Computed values

1. MoWGe2Si2 in #12: r2SCAN+D3(BJ)+SOC density of states within about 0.2 eV of the Fermi level 0.104 states/eV per atom
2. Ru2Pt in #189: LDA density of states within about 0.2 eV of the Fermi level 1.151 states/eV per atom
3. La2LiZnSi2 in #187: MS2 density of states within about 0.2 eV of the Fermi level 0.580 states/eV per atom
4. Ti4C5 in #87, cell parameters taken from Ti4N5: MS-B86bl density of states within about 0.2 eV of the Fermi level 0.346 states/eV per atom
5. HfZrSe2Te2 in #164, (0001) biaxial strain, ε = +0.5%: optB88-vdW density of states within about 0.2 eV of the Fermi level 0.268 states/eV per atom, energy relative to the unstrained cell 0.461 meV/atom, mean in-plane stress, positive in tension 0.551 GPa
6. PdSn in #194: SCAN density of states within about 0.2 eV of the Fermi level 0.445 states/eV per atom, mean Fermi velocity 8.481 10⁵ m/s
7. NbSnSSe3 in P3m1: MN15-L density of states within about 0.2 eV of the Fermi level 0.419 states/eV per atom
8. Hf3TiIn in #44, +1% axial strain in the [100] direction: N12 density of states within about 0.2 eV of the Fermi level 1.377 states/eV per atom, energy relative to the unstrained cell 0.526 meV/atom, uniaxial stress, positive in tension 0.949 GPa
9. Ba2CuO3 in Immm, +1% uniaxial strain along [001], other dimensions held: r2SCAN+rVV10 density of states within about 0.2 eV of the Fermi level 0.115 states/eV per atom, energy relative to the unstrained cell 0.884 meV/atom, uniaxial stress, positive in tension 1.661 GPa
10. Mo2H in #12, cell parameters taken from V2H: N12 density of states within about 0.2 eV of the Fermi level 0.702 states/eV per atom, mean Fermi velocity 5.141 10⁵ m/s
11. HfTi3P2 in #107: r2SCAN density of states within about 0.2 eV of the Fermi level 0.502 states/eV per atom, Drude plasma energy (mean over directions) 3.679 eV, Drude plasma energy (in the basal plane) 4.243 eV, Drude plasma energy (along c) 2.146 eV, resistivity times mean free path, ρλ (mean over directions) 15.84 10⁻¹⁶ Ω m², resistivity times mean free path, ρλ (in the basal plane) 12.02 10⁻¹⁶ Ω m²
12. WMoRhPt in #47: MS2 density of states within about 0.2 eV of the Fermi level 0.642 states/eV per atom, mean Fermi velocity 4.545 10⁵ m/s
13. ZrTaFeAl3 in #160: r2SCAN density of states within about 0.2 eV of the Fermi level 0.547 states/eV per atom, spin polarisation near the Fermi level -11.51 %, largest spin moment on one atom 2.536 μB
14. V4Au in #87, cell parameters taken from Ta4Au: HSE06 density of states within about 0.2 eV of the Fermi level 0.796 states/eV per atom
15. Y3ScC2Te2 in P3m1: LDA density of states within about 0.2 eV of the Fermi level 0.197 states/eV per atom
16. L12 MnZn3 in Pm-3m: LDA+SOC (remark: not the ground state) density of states within about 0.2 eV of the Fermi level 0.608 states/eV per atom, largest spin moment on one atom 2.493 μB, largest orbital moment on one atom, in size 0.012 μB; vs measured: MnZn3 (α): ordered moment = 2.5 μB (for Mn, neutron diffraction)